Q: What does PET-OMAD-S (machine-learned potential) give for V3WTi2C6 (space group P-3m1)?
A: The bulk modulus is 270 GPa.

Task: estimate the hybrid DFT (HSE06) result for PtAgRu6 (space group P2/m).
Answer: bulk modulus 282 GPa

Q: What does MS-PBEl give for PtMo2Se2Te4 (space group P-6m2)?
A: The density of states within about 0.2 eV of the Fermi level is 0.357 states/eV per atom.

Q: What does r²SCANh give for PbMg7S6Se2 (space group P3m1)?
A: The computed smallest direct gap is 2.557 eV.

Task: estimate the hybrid DFT (HSE06) result for Ba2CoZnN2 (space group Pmmm).
Answer: net magnetic moment 0.00 μB per atom

Q: What does PET-MAD-S 1.6+D3(BJ) (machine-learned potential) give for Li4Sc2Al2Se3S5 (space group P1)?
A: The formation energy is -1.61 eV per atom.

Task: estimate the MACE-MPA-0 (machine-learned potential) result for ZrV2C (space group Cmcm) (remark: without LO-TO splitting).
Answer: highest zone-center phonon frequency 415 cm⁻¹

Q: What does SevenNet-l3i5 (machine-learned potential) give for Zr3Fe2Ni (space group I4/mmm)?
A: The elastic constant C44 is 15.55 GPa, the Poisson's ratio (Hill average) is 0.413, the longitudinal speed of sound in a polycrystal is 4.998 km/s, the transverse speed of sound in a polycrystal is 1.923 km/s and the elastic Debye temperature is 256.3 K.